formula & space group & case & method & remark & result \\
\hline
Co3CuAl2 & P4mm & +3% biaxial strain in the (001) plane, other dimensions held & PBEsol+SOC & - & electronic DOS in a window of about ±0.2 eV centered on the Fermi energy 0.761 states/eV per atom; maximum local spin moment 1.420 Bohr magnetons; magnitude of the largest atomic orbital magnetic moment 0.056 Bohr magnetons \\
AlBNSb & Pmm2 & - & DFT-LDA & - & electronic DOS in a window of about ±0.2 eV centered on the Fermi energy 0.268 states/eV per atom; mean Fermi velocity ⟨vF⟩ 6.837 10⁵ m/s \\
VCu & Cmmm & on the lattice of VIr & DFT (r2SCAN) & - & electronic DOS in a window of about ±0.2 eV centered on the Fermi energy 1.283 states/eV per atom; mean Fermi velocity ⟨vF⟩ 1.896 10⁵ m/s; free-carrier plasma energy averaged over all directions 3.318 eV; ρ0λ averaged over transport directions 11.31 10⁻¹⁶ Ω m² \\
Hf2NbC2 & R-3m & - & optB88-vdW & - & electronic DOS in a window of about ±0.2 eV centered on the Fermi energy 0.709 states/eV per atom \\
Zr6AgIn & Pm-3 & - & DFT-LDA & - & electronic DOS in a window of about ±0.2 eV centered on the Fermi energy 0.866 states/eV per atom \\
TiHfGe & P4/nmm & - & hybrid DFT (HSE06) & doubtful: the average over energy may be far from the value at the Fermi level itself, and can even change the other way & electronic DOS in a window of about ±0.2 eV centered on the Fermi energy 0.598 states/eV per atom \\
Cr2MoFe & Fm-3m & - & DFT (r2SCAN) & not the ground state; doubtful & electronic DOS in a window of about ±0.2 eV centered on the Fermi energy 0.718 states/eV per atom; mean Fermi velocity ⟨vF⟩ 2.451 10⁵ m/s; spin polarization near the Fermi level 44.65 %; maximum local spin moment 3.066 Bohr magnetons \\
MgLaCu2Ge2 & P-3m1 & - & TM & - & electronic DOS in a window of about ±0.2 eV centered on the Fermi energy 0.381 states/eV per atom \\